Crystal  Space group  Case  Theory  Remark  Residual resistivity ρ_↑ of the spin channel parallel to the initial magnetic moments [μΩ-cm]  Spin-down residual resistivity (spin antiparallel to the initial moments) [μΩ-cm]
AlCo  Pm3̄m, #221  randomly distributed O interstitials, 2.8 defects per 100 lattice sites, initialized ferromagnetically, no phonons, orientationally averaged  r2SCAN + Kubo-Greenwood on PBEsol geometries  not checked against measurements; some moments ended antiparallel, which may not be the lowest order; the interstitials may not be on their most stable site; another site could change it twofold or more; this functional tends to overestimate metals' moments  200  190